DFT results

1. Si₄N₄SeO (Cm), Nᵢ (q = 0) center, 30-atom host supercell, chemical potentials taken from the elemental phases: DFT-PBEsol defect formation energy 3.94 eV